Computed values

r2SCAN shifted to the HSE06 gap gives orthorhombic PuAgSrS3 (space group Cmcm, #63) a RI at 589 nm (along a) of 2.73, a nb(589 nm) of 2.44 and a refractive index along the c axis at 589 nm of 2.57.

r2SCAN+rVV10 gives Sr2CaPd4Bi3 (space group P-4m2) a V/N of 25.2 Å³/atom.